{"compound": "MgZrZn", "space_group": "P4/nmm", "method": "HSE", "frequency of the lowest Γ-point optical mode (negative values denote imaginary frequencies) [cm⁻¹]": 82.77}